{"formula": "GaB2P3", "sg": "P3m1", "case": "-0.8% biaxial strain in the (0001) plane", "xc": "r²SCAN", "energy relative to the unstrained cell [meV/atom]": 1.827, "mean in-plane stress, positive in tension [GPa]": -2.499}
{"formula": "BaCdBO3F", "sg": "P-6", "xc": "r2SCAN+D3(BJ)-ATM", "formation energy [eV/atom]": -2.70}
{"formula": "Mg5ZnO6", "sg": "P4/mmm", "xc": "DD-r2SCANH", "calculated band gap [eV]": 6.28}
{"formula": "Ir2CdAl", "sg": "P4/mmm", "case": "lattice fixed to that of Ir2ZnAl", "xc": "GGA-PBEsol", "remark": "without LO-TO splitting", "highest zone-center phonon frequency [cm-1]": 409}